Computed values

Q: What does r2SCAN+U give for Sr2NiRuO6 (I4/m)?
A: The abs. cross section per particle volume (small sphere in water, 400–700 nm) is 19 μm²/μm³ and the abs. cross section per particle volume (small sphere in water, 700–1350 nm) is 2.0 μm²/μm³.

Q: What does r2SCAN give for Al2BIr6 (Fm-3m)?
A: The abs. cross section per particle volume (small sphere in water, 400–700 nm) is 8.9 μm²/μm³ and the abs. cross section per particle volume (small sphere in water, 700–1350 nm) is 5.7 μm²/μm³.